First-principles data

Task: estimate the r²SCAN+rVV10 result for C20H28N8Na2NiO6 (space group P-1).
Answer: principal component of the electric field gradient at the sodium site 1.19 ×10²¹ V/m², asymmetry parameter η of the Na EFG tensor 0.74, magnitude of e²qQ/h at the Na site 2.99 MHz, highest zero-field quadrupole resonance frequency of the Na nuclei 1.63 MHz, principal component of the electric field gradient at the nickel site 2.46 ×10²¹ V/m² and asymmetry parameter η of the Ni EFG tensor 0.36

Task: estimate the r²SCAN+rVV10 result for C14H13Ag2NO5P2 (space group P-1).
Answer: DOS effective mass md* of the conduction band 3.4 mₑ, CB effective density of states at 300 K 1.6e+20 per cm³, energy separation to the next conduction band 0.60 eV, effective hole mass for density of states calculations 15 mₑ, Nv at 300 K 1.4e+21 per cm³ and splitting of the top two valence bands 0.13 eV

Q: What does r²SCAN shifted to the HSE06 gap give for AgNbO3 (space group R-3)?
A: The energy at which direct absorption first reaches 1 per micrometre is 4.04 eV, the calculated optical absorption onset relative to Eg is 0.14 eV, the energy at which direct absorption first reaches 10 per micrometre is 4.33 eV, the absorption coefficient at 589 nm from direct transitions is 0.00 per μm and the ideal solar cell efficiency for a 0.5 μm thick absorber with direct absorption only is 0.0 %.

Task: estimate the r²SCAN+rVV10 result for C22H24O8 (space group P-1).
Answer: E above hull 220 meV atom⁻¹, atomisation energy per atom 4.90 eV per atom and crystal density 1.49 g/cm3

Task: estimate the HSE06 result for Ca3Fe2O5Cl2 (space group I4/mmm).
Answer: max abs(m) in Fe atomic spheres 3.81 Bohr magnetons

Task: estimate the r²SCAN result for LaMg2Ga4 (space group Immm).
Answer: modulus of elasticity in shear 37.2 GPa, modulus of elasticity in tension 92.9 GPa, Poisson coefficient 0.25, crystal density 5.06 g/cm3, modulus of hydrostatic compression 60.6 GPa and universal anisotropy index A^U 0.56

Q: What does r²SCAN+rVV10 give for K4Y3MnS8 (space group R-3m)?
A: The Mn magnetic moment is 4.01 Bohr magnetons.

Task: estimate the r²SCAN+rVV10 result for BaYb2Sb2 (space group P-3m1).
Answer: imaginary part of the interband dielectric function at 0.5 eV 7.8, imaginary part of the interband dielectric function at 0.75 eV 4.5, imaginary part of the interband dielectric function at 1 eV 2.9, imaginary part of the interband dielectric function at 1.25 eV 3.2, imaginary part of the interband dielectric function at 1.5 eV 2.9 and imaginary part of the interband dielectric function at 2 eV 2.7

Task: estimate the r²SCAN+rVV10 result for Ba4PdCu (space group P2/m).
Answer: modulus of elasticity in shear 5.5 GPa, modulus of elasticity in tension 14.4 GPa, Poisson coefficient 0.31, crystal density 4.43 g/cm3, modulus of hydrostatic compression 12.1 GPa and universal anisotropy index A^U 0.73

Task: estimate the r²SCAN result for LaPu2N4 (space group Cmc21).
Answer: N-site μ_spin magnitude (incl. SOC) 0.17 Bohr magnetons and total spin magnetization with SOC 6.73 μB per formula unit

Q: What does r²SCAN give for NbV4Ru5 (space group P4/mmm)?
A: The ħω_p is 3.92 eV, the RMS Fermi velocity is 3.12 ×10⁵ m/s, the ρ·λ is 11.7 ×10⁻¹⁶ Ω m², the minimum plasma frequency is 1.65 eV, the highest plasma frequency ωp in any direction is 4.66 eV and the ρλ product along the best axis is 8.42 ×10⁻¹⁶ Ω m².

Task: estimate the r²SCAN result for RuRhInSn (space group Pmmm).
Answer: per-atom electron population of the occupied Ru(4d) states 7.6, barycentre of the filled part of the Ru 4d band referenced to the Fermi energy -2.46 eV, per-atom electron population of the occupied Rh(4d) states 8.5, barycentre of the filled part of the Rh 4d band referenced to the Fermi energy -2.85 eV, per-atom electron population of the occupied In(5s) states 1.0 and barycentre of the filled part of the In 5s band referenced to the Fermi energy -7.24 eV